r2SCAN meta-GGA gives interstitial hydrogen near the interface of an Al2O3 layer on In-terminated InAs(001) (7.1 Å into the InAs from interface 1, the upper cation-terminated (001) face of InAs against Al2O3, bonded to 1 As at charge +1, bonded to 1 In at charge -1) (remark: one site in one model; shallow levels aren't counted) a stable charge across the gap of InAs of 1 e.